First-principles data

crystal, symmetry, method, result, expt.
monoclinic sodium lithium iron oxide (Na2Li3Fe5O10), "P2_1/m, no. 11", r2SCAN+U+rVV10, formation energy from the elements -1.85 eV/atom, -
tetragonal ScSF, "P4_2/mmc, no. 131", DFT-r2SCAN, crystallographic density Dx 2.95 g/cc; formation energy ΔEcp relative to the most competing phases 9 meV/atom; E_coh per atom 5.72 eV/atom, -
rhombohedral aluminum chromium oxide (AlCrO3), "R3c, no. 161", DFT-r2SCAN, G 141 GPa; Young modulus 354 GPa, -
rhombohedral CdCN2, "R-3m, no. 166", DFT-r2SCAN, crystallographic density Dx 4.79 g/cc; formation energy ΔEcp relative to the most competing phases -13 meV/atom; E_coh per atom 4.59 eV/atom, -
tetragonal Si39C41, "P-42m, no. 111", DFT-HSE06, theoretical E_gap 2.07 eV, -
orthorhombic Sr2Si5N8, "Pmn2_1, no. 31", DFT-HSE06, theoretical E_gap 4.46 eV, "optical gap = 4.4 eV (approximate, reflection spectrum)"
orthorhombic Co-Sn compound CoSn4, "Ccce, no. 68", DFT-r2SCAN, crystallographic density Dx 7.92 g/cc; formation energy ΔEcp relative to the most competing phases 87 meV/atom; E_coh per atom 3.47 eV/atom; density of states at the Fermi energy 0.38 per eV per atom, -
hexagonal yttrium aluminum carbide (YAl3C3), "P6_3/mmc, no. 194", DFT-r2SCAN, formation energy from the elements -0.43 eV/atom, -
La4Cu3Si3I, P-6m2, DFT-r2SCAN, formation energy from the elements -0.82 eV/atom, -
(1 1 4)-oriented tetragonal Cu-Au compound CuAu7 surface, "I4/mmm, no. 139", DFT-r2SCAN, γ_surf 0.93 J m-2, -
triclinic Ti28Au12Si2C21, "P-1, no. 2", DFT-r2SCAN, crystallographic density Dx 8.32 g/cc; formation energy ΔEcp relative to the most competing phases 19 meV/atom; E_coh per atom 6.23 eV/atom; density of states at the Fermi energy 0.38 per eV per atom, -
orthorhombic aluminum hafnium oxide (Al2HfO5), "Cmcm, no. 63", HSEsol, high-frequency dielectric constant 3.24; lowest zone-center optical phonon frequency 70 1/cm; highest zone-centre phonon wavenumber with the longitudinal-optical (LO) correction 952 1/cm, -
triclinic Ir6Pt2B8IBr2, "P-1, no. 2", DFT-r2SCAN, formation energy from the elements -0.26 eV/atom, -
rhombohedral bismuth vanadium oxide (BiVO3), "R3c, no. 161", DFT-r2SCAN, crystallographic density Dx 8.30 g/cc; formation energy ΔEcp relative to the most competing phases 123 meV/atom; E_coh per atom 5.04 eV/atom, -
orthorhombic KCuHfTeSe2, "Cmcm, no. 63", DFT-HSE06, theoretical E_gap 0.53 eV, -
cubic lead protactinium oxide (Pb2Pa2O7), "Fd-3m, no. 227", r2SCAN+rVV10, bulk modulus B 118 GPa, -